Computed values

Q: What does WC give for WZr$_2$Si$_2$ (space group No. 127)?
A: The density of states within about 0.4 eV of the Fermi level is 0.387 states/eV per atom.

Task: estimate the AM05 result for ZrTiMo2Mg2C2 (space group P3m1) (1 + 1 superlattice).
Answer: density of states within about 0.4 eV of the Fermi level 0.696 states/eV per atom